CrWN$_2$ (Pmm2, orthorhombic) (-1% uniaxial strain along [010]) was studied in GGA-PBEsol, where its density of states N(E) averaged over approximately E$_F$ ± 0.2 eV equals 0.605 states/eV per atom, its mean Fermi velocity ⟨v$_F$⟩ equals 3.441 10⁵ m/s, its energy difference ΔE with respect to the unstrained lattice equals 1.895 meV per atom and its uniaxial stress (+ tensile, − compressive) equals -6.644 GPa.

Ca$_2$Ti$_2$MnO$_8$ (C2/m, monoclinic) (+2% biaxial strain in the (001) plane) was studied in GGA-PBEsol (remark: without LO-TO splitting), where its top zone-centre optical mode equals 660 cm-1.

TaVS$_5$ (I4mm, tetragonal) (at 2 GPa) was studied in GGA-PBE, where its density of states N(E) averaged over approximately E$_F$ ± 0.2 eV equals 0.545 states/eV per atom.

ordered In$_{0.25}$Ga$_{0.25}$Sc$_{0.5}$N (P3m1, trigonal) (on the lattice of InGaAl2N4) was studied in HSE, where its theoretical smallest valence-to-conduction band gap at the same k-point equals 2.905 eV.

W4Hf3Si5 (Cm) was studied in PET-OMAD-S (machine-learned potential), where its volume per atom equals 16.3 A^3/atom.

MgNi$_4$S$_6$ (R$\bar{3}$, rhombohedral) (-1.5% uniaxial strain along [0001], other dimensions held) was studied in SCAN, where its density of states N(E) averaged over approximately E$_F$ ± 0.4 eV equals 0.568 states/eV per atom.

La$_2$ScTiO$_6$ (P4/mmm, tetragonal) (at 4 GPa) was studied in RPBE (remark: doubtful), where its maximum local spin moment equals 0.299 Bohr magnetons.

Mn$_2$Sb$_2$Fe$_2$O$_9$ (P2$_1$/c, monoclinic) was studied in PBE+U, where its a-axis length equals 5.942 angstrom, its cell parameter along the b axis equals 8.677 angstrom, its lattice constant c equals 8.294 angstrom and its β (conventional cell) equals 90.10 deg.

Within GGA-PBE, Ta$_2$NbVO$_{10}$ (Pm, monoclinic) (+3% uniaxial strain along [100]) is found to have an energy difference ΔE with respect to the unstrained lattice of 5.372 meV per atom and a uniaxial stress (+ tensile, − compressive) of 3.946 GPa.

Within WC, EuFe2PAs (I4mm) is found to have a net magnetic moment μ of 1.36 μ_B/atom.

MgCdSTe (P3m1) (+2% biaxial strain in the (0001) plane) was studied in PBE+D3(BJ), where its softest optical mode frequency at q = 0 (negative if unstable) equals 36.26 cm-1.

Within PET-OMat-S (machine-learned potential), RuCoPtNi (Pmm2) is found to have a volume per atom of 12.8 A^3/atom.

FeCoMnNi (Pmmm, orthorhombic) was studied in revTPSS, where its density of states N(E) averaged over approximately E$_F$ ± 0.2 eV equals 1.225 states/eV per atom, its mean Fermi velocity ⟨v$_F$⟩ equals 2.784 10⁵ m/s, its electron spin polarization in an energy window around E$_F$ equals 30.06 % and its maximum local spin moment equals 1.845 Bohr magnetons.

Within MACE-MPA-0 (machine-learned potential), NbTi$_3$O$_8$ (Pmm2, orthorhombic) is found to have a softest optical mode frequency at q = 0 (negative if unstable) of 28.06 cm-1.

ZnSn (Pbca, orthorhombic) was studied in PET-OMat-S (machine-learned potential), where its formation enthalpy equals 0.09 eV/atom.

Rb$_4$TiPtH$_{12}$ (P$\bar{3}$m1, trigonal) was studied in PET-MAD-S 1.6+D3(BJ) (machine-learned potential), where its formation enthalpy equals -0.25 eV/atom.

Within GGA-PBEsol, Li2Cd2NAs (R3m) is found to have a calculated density of 5.579 g/cc, a nearest-neighbor distance averaged over all atoms of 2.336 angstrom, an a-axis length of 4.134 angstrom, a lattice constant c of 19.77 angstrom and an average nearest-neighbor distance at the 8-coordinate As site of 2.640 angstrom.

Within RPBE, Ti2CSi (R-3m) (-0.75% biaxial strain in the (10-10) plane) is found to have a density of states N(E) averaged over approximately E$_F$ ± 0.2 eV of 0.494 states/eV per atom, a mean Fermi velocity ⟨v$_F$⟩ of 3.961 10⁵ m/s, an energy difference ΔE with respect to the unstrained lattice of 1.324 meV per atom and a mean in-plane stress σ$_∥$ (positive = tensile) of -2.422 GPa.

Mg3H4O5 (P-3m1) (+2.4% uniaxial strain along [1-100], other dimensions held) was studied in PBEsol+D3, where its conduction-band effective mass equals 0.41 m₀.

Within GFN1-xTB (tight binding), Sn$_2$CSi$_5$ (Pm, monoclinic) (remark: without LO-TO splitting) is found to have a top zone-centre optical mode of 653 cm-1.

KMgScN$_2$ (P$\bar{4}$m2, tetragonal) was studied in r²SCAN, where its volume per atom equals 19.2 A^3/atom.

Within revPBE+D3(BJ), rhombohedral Al$_4$C$_3$ (R$\bar{3}$m, rhombohedral) (-1.2% uniaxial strain along [1-100]) (remark: doubtful) is found to have a conduction-band effective mass of 0.33 m₀.

Within SevenNet-0 (machine-learned potential), a sheet of In$_6$TeS$_5$ (+1.5% uniaxial strain along a shortest lattice vector) is found to have an energy difference ΔE with respect to the unstrained lattice of 0.774 meV per atom and a uniaxial membrane stress (negative in compression) of 0.503 N/m.

ordered BaZr$_{0.5}$Ti$_{0.5}$O$_3$ (Pmm2, orthorhombic) was studied in GGA-PBE, where its volume per atom equals 14.3 A^3/atom.